Simulation summary

Crystal	System	Method	Remark	Energy relative to the polar form [meV per 8-atom cell]
NbOI2-type TiOF2 monolayer	in a form with the cell's two metals shifted opposite ways, on the polar form's lattice	PBEsol	not checked against measurements; the polar form is unstable	-33.34
monolayer NbOI2 in the NbOI2-type structure	at +4% strain along the metal-oxygen chain axis with the other axis held, in a form with no polar shift, on the polar form's lattice	HSE06 on r2SCAN+rVV10 geometries	not checked against measurements	491.58
an NbOI2-type monolayer of TaOF2	in a form with no polar shift, on the polar form's lattice	r2SCAN	not checked against measurements; it has no polar well	0.0